DFT results

Task: estimate the TASK result for O vacancy close to the Si(111)/SiO2 interface (2.5 Å into the amorphous SiO2 from interface 2, at a site bonded to 2 Si) (remark: one site in one model; one charge is only metastable; a lower state of another sort isn't counted; the same calculation in HSE06 missed its lab check).
Answer: ε(+1/0) − E_VBM, Si -2.90 eV

Q: What does TASK give for interstitial H near the interface of HfO2/SiO2 on Si(110) (2.7 Å into the amorphous SiO2 from interface 4, the lower (110) face of Si against SiO2, bonded to 1 O at charge +1, bonded to 1 H at charge -1) (remark: one site in one model; a metastable level in HSE06; the defect moves or rebonds away from this site; its depth differs with its charge; the same calculation in HSE06 missed its lab check)?
A: The ε(+1/0) − E_VBM, Si is 0.09 eV.

Q: What does TASK give for an N vacancy near the interface of Si4O5N2 on Si(001) (3.4 Å into the amorphous Si4O5N2 from interface 1, at a site bonded to 3 Si) (remark: one site in one model; the defect moves or rebonds away from this site; includes a wider rearrangement of the stack; the same calculation in HSE06 missed its lab check)?
A: The ε(+1/0) − E_VBM, Si is 0.54 eV.